We ran PBEsol on tetragonal ScSbGe₂Te₂ (P4mm) (under biaxial strain of +1% in the (001) plane) and found that its strain energy per atom is 1.653 meV atom⁻¹ and its average in-plane normal stress (+ tensile, − compressive) is 1.160 GPa.